Simulation summary

compound; space group; case; theory; ΔEf [eV/atom]
Ag2AlGaS4; P3m1; superlattice with a 1 + 1 repeat; DFT-PBEsol; -0.58
ordered Ba0.5Sr0.5O2; P-1; superlattice with a 2 + 2 repeat; hybrid DFT (HSE06); -1.96